With r2SCAN meta-GGA, we obtain for Pd2AuAl in P4/mmm an elastic constant (C11) of 246 GPa, an elastic constant (C12) of 129 GPa, an elastic constant (C13) of 149 GPa, an elastic constant (C33) of 245 GPa, an elastic constant (C44) of 97.5 GPa and an elastic constant (C66) of 78.8 GPa.

Calculations on MgCd4Te5 in I-4m2 with r2SCAN+rVV10 yield an elastic constant (C11) of 63.6 GPa, an elastic constant (C12) of 25.0 GPa, an elastic constant (C13) of 36.2 GPa, an elastic constant (C33) of 51.7 GPa, an elastic constant (C44) of 19.2 GPa and an elastic constant (C66) of 8.0 GPa.

With r2SCAN+rVV10, we obtain for Ba2As2Se5 in P21 an elastic constant (C46) of -0.4 GPa.

With r2SCAN meta-GGA, we obtain for ErNiGe3 in Cmmm an elastic constant (C11) of 192 GPa, an elastic constant (C12) of 73.3 GPa, an elastic constant (C13) of 51.7 GPa, an elastic constant (C22) of 265 GPa, an elastic constant (C23) of 52.7 GPa and an elastic constant (C33) of 188 GPa.

Calculations on C12H16F6N2O4V2 in P-1 with r2SCAN+rVV10 yield an elastic constant (C11) of 80.2 GPa, an elastic constant (C12) of 11.9 GPa, an elastic constant (C13) of 34.8 GPa, an elastic constant (C22) of 41.6 GPa, an elastic constant (C23) of 14.3 GPa and an elastic constant (C33) of 87.8 GPa.

Calculations on V2Pd6Cu in Fmmm with r2SCAN meta-GGA yield an elastic constant (C44) of 85.2 GPa, an elastic constant (C55) of 99.8 GPa and an elastic constant (C66) of 89.8 GPa.

Calculations on Ba2Au3InAl4 in P-4m2 with r2SCAN meta-GGA yield an elastic constant (C11) of 116 GPa, an elastic constant (C12) of 33.3 GPa, an elastic constant (C13) of 55.2 GPa, an elastic constant (C33) of 99.4 GPa, an elastic constant (C44) of 40.0 GPa and an elastic constant (C66) of 20.8 GPa.

Calculations on ScNbSnC in P63mc with r2SCAN meta-GGA yield an elastic constant (C11) of 244 GPa, an elastic constant (C12) of 75.2 GPa, an elastic constant (C13) of 81.1 GPa, an elastic constant (C33) of 249 GPa and an elastic constant (C44) of 88.6 GPa.